DFT results

When the (100) surface of Au7CuAl2 in I4/mmm (6.2 Å film) is calculated with hybrid DFT (HSE06) (remark: doubtful: it includes the strain energy of another functional's geometry), the surface energy σ is 0.94 J m⁻².

When the (010) surface of Mo2AsS2 in P2_1/m (6.3 Å film) is calculated with r2SCAN+rVV10, the surface energy σ is 1.50 J m⁻².

We ran HISS on the point defect P(O) (site 1 of 3) in a sheet of SnI2O6F2 (1 in 18) and found that its calculated maximum bandgap in the neighbourhood of the Fermi energy is 3.383 eV, its calculated occupied-unoccupied gap is 3.383 eV, its cell spin magnetic moment is 1 μB and its maximum local spin moment is 0.577 μB.

When the (100) surface of ordered InCl0.6I0.4 in C2/m (19.0 Å film) is calculated with hybrid DFT (HSE06), the average distance from each atom to its closest neighbor is 2.957 angstrom, the film thickness (nucleus to nucleus) is 18.31 angstrom and the shortest interatomic distance is 2.767 angstrom.

We ran MEAM (force field) on the (110) surface of Fe3Al5 in P4/mmm (4.1 Å film) and found that its surface energy σ is 1.13 J m⁻².

When the (11-20) surface of Mg2Cd3S3Se2 in R3m (8.3 Å film) is calculated with DFT (PBEsol), the conduction band minimum below the vacuum level is 4.04 eV.

We ran N12 on HfTaGa in Ima2 and found that its density of states N(E) averaged over approximately EF ± 0.4 eV is 0.510 states/eV per atom.

When the neutral point defect v(Mg) in SrMg2Pd in Cmcm (32-atom cell, from the pure elements) is calculated with DFT (PBEsol), the defect formation energy is 1.28 eV.

We ran SCAN+rVV10 on the point defect Sb(Ge) in BaZrGeO5 in C2/c (1 in 4) (remark: doubtful: it includes the strain energy of another functional's geometry) and found that its ΔE_sub is 2.81 eV.

We ran SG4 on a neutral Ag-on-Au antisite (9-fold site) in Au8Ag3Ga2 in Cmmm (26-atom cell, from the pure elements) (remark: doubtful: it includes the strain energy of another functional's geometry) and found that its defect formation energy is 0.21 eV.

We ran hybrid DFT (HSE06) on the (110) surface of InBN2 in I-42d (4.8 Å film) and found that its average distance from each atom to its closest neighbor is 1.645 angstrom, its film thickness (nucleus to nucleus) is 3.701 angstrom and its shortest interatomic distance is 1.457 angstrom.

We ran DFT (r2SCAN) on the (100) surface of PdAuAgIn in I-4m2 (10.4 Å film) and found that its surface energy σ is 1.02 J m⁻².

We ran DFT (PBEsol) on the point defect Al(Fe) in iron(II) fluoride (FeF2) in Pa-3 (1 in 16) and found that its ΔE_sub is -4.21 eV.

When the (100) surface of CrB-type titanium monoboride (4.9 Å film) is calculated with HSEsol, the density of states N(E) averaged over approximately EF ± 0.2 eV is 0.525 states/eV per atom.

When Ba2CaRuO6 in Fm-3m is calculated with DFT (r2SCAN) (remark: not the ground state), the density of states N(E) averaged over approximately EF ± 0.4 eV is 0.335 states/eV per atom, the spin polarisation near the Fermi level is 97.27 % and the maximum local spin moment is 1.202 μB.

We ran DFT (PBEsol) on the neutral point defect P(Ni) (12-fold site) in FeNi3P2 in C2/c (24-atom cell) and found that its density of states N(E) averaged over approximately EF ± 0.4 eV is 0.514 states/eV per atom.

We ran DFT (PBEsol) on a neutral Cs vacancy in Cs2Pb2STe2 in C2/m (28-atom cell, from the pure elements) and found that its defect formation energy is 2.31 eV.

We ran DFT (PBEsol) on the (110) surface of Ta3MnRu2 in P4/mmm (6.4 Å film) and found that its density of states N(E) averaged over approximately EF ± 0.2 eV is 0.891 states/eV per atom.

As measured, undoped PtS2 (P-3m1) has a band gap of 0.95 eV (layer-type structure). We ran hybrid DFT (HSE06) on Sb substituting for S in 1T-PtS2 in P-3m1 (2.78% Sb) and found that its calculated maximum bandgap in the neighbourhood of the Fermi energy is 0.545 eV and its calculated occupied-unoccupied gap is 0.000 eV.

When the point defect F(O) (next to 2 Sc, 1 V and 1 Zn) in ScZnVO4 in Imma (1 in 16) is calculated with BEEF-vdW (remark: doubtful: the cells may differ in a second way, such as a distortion that only some of them made, so their differences needn't come from the stated change), the density of states N(E) averaged over approximately EF ± 0.4 eV is 0.261 states/eV per atom.

We ran PET-OMat-S (machine-learned potential) on the (110) surface of Ni3Sn2Sb in Cmcm (11.8 Å film) and found that its surface energy σ is 1.10 J m⁻².

We ran r2SCAN+rVV10 on the (100) surface of Ca2Ni2Zn in Immm (6.1 Å film) and found that its vacuum work function is 3.31 eV.

We ran hybrid DFT (HSE06) on Mg4La5Al in P4/mmm and found that its density of states N(E) averaged over approximately EF ± 0.2 eV is 0.830 states/eV per atom.

When a neutral Si interstitial in Zn2Si3O8 in C2/m (39-atom cell) is calculated with hybrid DFT (HSE06), the largest host-atom relaxation distance is 1.741 angstrom.